{"formula": "CaSc2H7", "sg": "I4/mmm", "xc": "derived from the RPA on formation and cohesion (on r2SCAN's orbitals)", "random-phase approximation (RPA) formation energy E_f normalized per H atom [eV]": -0.842}